PBEsol gives CdSe (cadmium selenide) in P63mc (keeping the CdS lattice) an average nearest-neighbor distance of 2.525 Å and an average Se-site bond length (4 nearest neighbors) of 2.526 Å. LDA gives Ge1 Pd2 Pt6 Si7 in Pm a density of states within about 0.4 eV of the Fermi energy of 0.262 states/eV per atom. PBEsol gives TiTaSi4 (titanium tantalum silicide) in Amm2 (uniaxial [010] strain of -0.5%) a theoretical bandgap energy of 0.0 eV. PBE predicts that Ru2Ni intermetallic in P-3m1 has a bulk modulus B0 of 257 GPa.